Calculated properties

SrCa2N2 in #164 by GGA-PBEsol => formation energy -0.8 eV/atom
Ba2AuInO4 in P4/mmm by MACE-MPA-0 (machine-learned potential) => formation energy -2.0 eV/atom